{"compound": "Si substituting for C near the interface of nitrided SiO2 with 4H-SiC(11-20)", "system": "5.3 Å past interface 2 into 4H-SiC, position bonded to 4 silicon atoms", "method": "HSE", "remark": "one site in one model; this method missed its lab check", "29Si isotropic hyperfine interaction at the main spin-bearing atom, charge state +2 [MHz]": -0.5}